| compound | space group | case | functional | remark | result |
|---|---|---|---|---|---|
| intermetallic WPdNi4 | F-43m, no. 216 | - | r2SCAN meta-GGA | - | atomic volume 11.8 Å³/atom |
| cubic zinc dioxide | - | biaxially strained by +0.5% in the (110) plane | r2SCAN+D4 | - | atomic volume 9.6 Å³/atom |
| rubidium magnesium bismuth bromide RbMgBiBr6 | P312, no. 149 | - | GGA-PBEsol | - | calculated lowest direct bandgap 3.492 eV |
| Pd4Au | C2/m | - | EAM (force field) | without LO-TO splitting | highest phonon wavenumber at q = 0 (without LO–TO splitting) 202 1/cm |
| lithium yttrium rhodium antimonide LiYRhSb | F-43m, no. 216 | - | r2SCAN meta-GGA | - | calculated lowest direct bandgap 1.192 eV |
| ordered Zn0.5Cd0.5Se0.25S0.75 | P1, no. 1 | - | GGA-PBEsol | - | heat of formation -0.61 eV/atom |
| cesium lithium tin chloride CsLiSnCl6 | P312, no. 149 | - | r2SCAN meta-GGA | - | average electron effective mass 1.25 m_e |
| niobium molybdenum carbide NbMo2C | Cmcm, no. 63 | - | GGA-PBEsol | - | heat of formation -0.09 eV/atom |